Computed values

IrSbTe (P213) was studied in r²SCAN+D4, where its enthalpy of formation equals -0.49 eV atom⁻¹.
Within r²SCAN+rVV10, γ-Ca3(PO4)2 is found to have an enthalpy of formation of -3.19 eV atom⁻¹. In the lab, Ca3(PO4)2 (β (low-temperature form), R3c) shows a formation enthalpy of -984.9 kcal/mol (298 K).
beta-PbO2 (P42/mnm, #136) was studied in HSE06+D3, where its enthalpy of formation equals -0.81 eV atom⁻¹. In the lab, PbO2 (P42/mnm) shows a formation enthalpy of -276.6 kJ/mol, or -0.9556 eV/atom (β, tetragonal, 298 K).
Within GGA-PBEsol, RbBiRh2O6 (R-3, #148) is found to have an enthalpy of formation of -1.12 eV atom⁻¹.
CaC2-type LuC2 was studied in GGA-PBE, where its enthalpy of formation equals -0.15 eV atom⁻¹. As measured, it has a formation enthalpy of -117 kJ/mol (298 K).
Ru2VSi (Fm-3m) was studied in r²SCAN, where its enthalpy of formation equals -0.64 eV atom⁻¹.
Within r²SCAN, Ag2CoO2 (P-3m1) is found to have an enthalpy of formation of -0.79 eV atom⁻¹.
RaPd3 (Pnma) was studied in r²SCAN, where its enthalpy of formation equals -0.35 eV atom⁻¹.
Sr4TiTe2O12 (P4/m, #83) was studied in r²SCAN, where its enthalpy of formation equals -2.47 eV atom⁻¹.
Within r²SCAN, Cu2ZrCl6 (C2, #5) is found to have an enthalpy of formation of -1.41 eV atom⁻¹.
WPt2 (Immm, #71) was studied in r²SCAN, where its enthalpy of formation equals -0.35 eV atom⁻¹.
Ni2NbSe6 (P-3m1, #164) was studied in r²SCAN+rVV10, where its enthalpy of formation equals -0.54 eV atom⁻¹.
LiTl3Cl6 (P21/c, #14) was studied in r²SCAN+rVV10, where its enthalpy of formation equals -1.31 eV atom⁻¹.
Ti2W4Al2C5 (P-6m2) was studied in r²SCAN, where its enthalpy of formation equals -0.42 eV atom⁻¹.
2H-CuScO2 was studied in GGA-PBEsol, where its enthalpy of formation equals -2.41 eV atom⁻¹.
IrPd2Zn3 (Cmmm, #65) was studied in BEEF-vdW, where its enthalpy of formation equals -0.45 eV atom⁻¹.
Within r²SCAN, AcNi2Ga3 (Cmcm, #63) is found to have an enthalpy of formation of -0.56 eV atom⁻¹.
Within r²SCAN, ReAlSi (I4mm, #107) is found to have an enthalpy of formation of -0.51 eV atom⁻¹.
zavaritskite (BiOF) was studied in optB86b-vdW, where its enthalpy of formation equals -1.95 eV atom⁻¹.
Within r²SCAN+rVV10, CaPt3S4 (Pm-3n) is found to have an enthalpy of formation of -0.95 eV atom⁻¹.
ZnAl2Rh2O7 (P63mc, #186) was studied in r²SCAN, where its enthalpy of formation equals -2.03 eV atom⁻¹.
Bi2MgS4 (Cm, #8) was studied in r²SCAN+rVV10, where its enthalpy of formation equals -0.74 eV atom⁻¹.
Within vdW-DF-cx, Tl4OF2 (I-42m, #121) is found to have an enthalpy of formation of -1.18 eV atom⁻¹.
CdGaAlTe4 (I-4, #82) was studied in r²SCAN+rVV10, where its enthalpy of formation equals -0.48 eV atom⁻¹.
Within GGA-PBEsol, W2Os2Pt (Cmcm, #63) is found to have an enthalpy of formation of -0.14 eV atom⁻¹.
Within r²SCAN, K2SrTa2O7 (I4/mmm, #139) is found to have an enthalpy of formation of -3.01 eV atom⁻¹.
Within r²SCAN, Cu4Zn4Sc2S9 (P3m1) is found to have an enthalpy of formation of -1.05 eV atom⁻¹.
Within r²SCAN, Na2Ba2Ta3O10 (I4/mmm, #139) is found to have an enthalpy of formation of -3.00 eV atom⁻¹.
TbLuCl6 (R-3, #148) was studied in r²SCAN+rVV10, where its enthalpy of formation equals -2.64 eV atom⁻¹.
Within r²SCAN+rVV10, Cd2OCl2 (P-3m1, #164) is found to have an enthalpy of formation of -1.30 eV atom⁻¹.
Np2N2Se (P-3m1, #164) was studied in r²SCAN, where its enthalpy of formation equals -1.79 eV atom⁻¹.
Sc2Ir3Si (P63/mmc, #194) was studied in r²SCAN, where its enthalpy of formation equals -1.06 eV atom⁻¹.